Crystal & System & Theory & Wiberg bond order from Cr to F & Lowest Wiberg bond order from Cr to water & Highest Wiberg bond order from Cr to water \\
\hline
[CrF$_{2}$(H$_{2}$O)$_{3}$] species in an aqueous medium & square pyramidal, quintet & ωB97M-V/SMD//B3LYP-D4 with no outer waters & 0.37 & 0.10 & 0.24 \\